Calculated properties

r²SCAN+rVV10 run on OH/4H-SiC(0001) (1 ML, Si on-top sites), band of the torsion of OH bonded to Si (mixed with the motion of the slab's own bonds; 3 modes per cell) at the reacting site before the step O-H* + HfCl4 → O-HfCl3* + HCl, 1.0 nm² supercell (remark: not checked against measurements; an idealized termination; less sure, as it couples to atoms that were held) finished: IR intensity per cell with the field normal to the surface = 0.1 km/mol
DFT-r2SCAN run on rhombohedral LaAlO3 (R-3c), vacancy of Al next to interstitial H, charge -2 (remark: such values missed their lab check, which had only other elements) finished: initial-state La 3d core-level shift (CLS, binding-energy scale) from the perfect lattice for one atom in the shell 3.0 Å from the defect center, ranked 3rd of the shell's 3 site classes by decreasing value = -0.32 eV, initial-state La 3d BE shift vs. pristine bulk (2-atom average, 3.0 Å from defect center, 2nd highest value of 3 site types there) = -0.23 eV, initial-state ΔE_B(La 3d), defective minus perfect crystal, for a single atom 3.0 Å from the defect centre (highest signed value of 3 site types there) = -0.17 eV, initial-state shift in Al 2p core-electron binding energy (ΔCEBE) from its perfect-crystal value, for a single atom 3.3 Å from the defect center = 0.11 eV, initial-state contribution to the La 3d XPS binding-energy shift from the pristine crystal, averaged over 4 atoms 3.4 Å from the defect centre = -0.30 eV, initial-state shift in Al 2p core-electron binding energy (ΔCEBE) from its perfect-crystal value, for a single atom 3.9 Å from the defect center = -0.48 eV
r²SCAN+rVV10 run on amorphous SiO2 slab bearing 4.1 OH per square nanometer of surface, band of the antisymmetric Si-C stretch of CH3 bonded to Si (mixed with the rock of CH3 bonded to Si; skeletal bend at Si bonded to two C, N and O; one mode per cell) at the reacting site after the step O-H* + SiMe3(NEt2) → O-SiMe2(NEt2)* + CH4, 1.5 nm² supercell (remark: one small patch, and a learned potential made the glass; the product may have lower forms) finished: average length of the stretching bonds = 1.855 Å, bond-projected interatomic force constant in Cartesian coordinates = 15.6 eV/Å², contrib. of named motion to band = 52 %
PBEsol on HSE06 geometries run on ZrO2/SiO2 on Si(001), Si dangling bond (backed by three Si) (charge -1; 0.2 Å into the Si from the Si/SiO2 interface at the channel's upper face; nearest its centre are Si at 0.0 Å, Si at 2.4 Å and Si at 2.4 Å) in a stack (remark: atoms' shifts narrowly missed their lab check; one small model of the interface) finished: O 1s ΔBE due to the defect (initial state, single atom, r = 4.4 Å from the defect centre) = -0.20 eV